Computed values

HSE06 run on CaRuPtSi2 in I-4m2, germanium-for-silicon substitution (GeSi), 1 in 10 finished: electronic DOS in a window of about ±0.4 eV centered on the Fermi energy = 0.256 states/eV per atom
PBEsol run on SnZnTe2, neutral tellurium vacancy (VTe) (next to 3 Zn) in a sheet, 36-atom cell, from the pure elements finished: defect formation energy = 2.36 eV